DFT results

Within r2SCAN+U, Cl6 Cs2 Na1 Pu1 in I4/m is found to have a Bader partial charge averaged over Cs sites of 0.89 e, a Bader partial charge averaged over Na sites of 0.89 e, a Bader partial charge averaged over Pu sites of 2.05 e and a Bader partial charge averaged over Cl sites of -0.79 e.

A15 trivanadium silicide was studied in DFT-r2SCAN, where its Bader partial charge averaged over V sites equals 0.50 e and its Bader partial charge averaged over Si sites equals -1.49 e.

Within DFT-r2SCAN, Mo1 Ta4 in I4/mmm is found to have a Bader partial charge averaged over Ta sites of 0.15 e and a Bader partial charge averaged over Mo sites of -0.58 e.

Within DFT-r2SCAN, Au8 Ni4 Sr1 in I4/mmm is found to have a Bader partial charge averaged over Sr sites of 1.46 e, a Bader partial charge averaged over Ni sites of 0.28 e and a Bader partial charge averaged over Au sites of -0.32 e.

C17H15NO in P-1 was studied in r2SCAN+rVV10, where its Bader partial charge averaged over C sites equals 0.08 e, its Bader partial charge averaged over H sites equals 0.08 e, its Bader partial charge averaged over O sites equals -1.26 e and its Bader partial charge averaged over N sites equals -1.35 e.

As1 P1 S2 Sc4 in P2/m was studied in DFT-r2SCAN, where its Bader partial charge averaged over Sc sites equals 1.67 e, its Bader partial charge averaged over As sites equals -1.76 e, its Bader partial charge averaged over P sites equals -1.88 e and its Bader partial charge averaged over S sites equals -1.53 e.

Within r2SCAN+rVV10, Ag1 La1 Sr2 Te4 in P2/m is found to have a Bader partial charge averaged over Ag sites of 0.33 e, a Bader partial charge averaged over Sr sites of 1.47 e, a Bader partial charge averaged over La sites of 1.76 e and a Bader partial charge averaged over Te sites of -1.25 e.

Within DFT-r2SCAN, B12 Cl1 H12 Rb3 in R-3m is found to have a Bader partial charge averaged over Rb sites of 0.88 e, a Bader partial charge averaged over B sites of 0.50 e, a Bader partial charge averaged over H sites of -0.65 e and a Bader partial charge averaged over Cl sites of -0.86 e.

Within r2SCAN+rVV10, NbO2Cl in Pnma is found to have a Bader partial charge averaged over Nb sites of 2.81 e, a Bader partial charge averaged over O sites of -1.12 e and a Bader partial charge averaged over Cl sites of -0.58 e.

Mn1 P2 W1 in P6_3/mmc was studied in DFT-r2SCAN, where its Bader partial charge averaged over W sites equals 0.99 e, its Bader partial charge averaged over Mn sites equals 0.84 e and its Bader partial charge averaged over P sites equals -0.91 e.

Within r2SCAN+rVV10, TlAg2CdCl8 in P2/m is found to have a Bader partial charge averaged over Tl sites of 1.38 e, a Bader partial charge averaged over Ag sites of 0.78 e, a Bader partial charge averaged over Cd sites of 1.23 e and a Bader partial charge averaged over Cl sites of -0.52 e.

Within DFT-r2SCAN, CaRu2Zn3 in P6/mmm is found to have a Bader partial charge averaged over Ca sites of 1.38 e, a Bader partial charge averaged over Ru sites of -0.72 e and a Bader partial charge averaged over Zn sites of 0.02 e.